Computed values

[DFT (PBEsol)] HfMn3Ga8 (space group #156), at 1.5 GPa: cell volume per atom = 15.4 Å³ per atom
[r2SCAN meta-GGA] Cd2SnSe3S (space group #8), +2.4% uniaxial strain along [001]: cell volume per atom = 29.4 Å³ per atom